DFT results

Formula; Space group; Functional; Result; experimental value
LiI; P63/mmc, No. 194; DFT (r2SCAN); "density ρ 4.10 g/cc; energy relative to competing phases 25 meV atom⁻¹; energy of cohesion 2.78 eV atom⁻¹"; "LiI (Fm-3m): cohesive energy = 2.8 eV per atom (from formation heats); LiI (NaCl structure, Fm-3m): density = 4.061 g/cm³ (298 K, X-ray density, X-ray diffraction)"
Ta2Fe3Al; P63/mmc, No. 194; DFT (r2SCAN); ΔE_f -0.24 eV atom⁻¹; -
Pd3Tl4Pb2; P6/mmm; DFT (r2SCAN); ΔE_f -0.11 eV atom⁻¹; -
CsSbCl6; R-3m, No. 166; DFT (r2SCAN); electronic part of the relative permittivity at the r²SCAN level 3.00; -